First-principles data

| Crystal | Method | Distance to the nearest Cu atom (at the easiest hop's saddle) [Å] | Height above the clean surface's outermost atom (at the easiest hop's saddle) [Å] | Bader charge (at the easiest hop's saddle) [e] | Magnitude of its Hirshfeld spin moment (at the easiest hop's saddle) [μB] |
|---|---|---|---|---|---|
| Au adatom on Cu(100) | r2SCAN+rVV10 | 2.43 | 2.02 | -0.37 | 0.00 |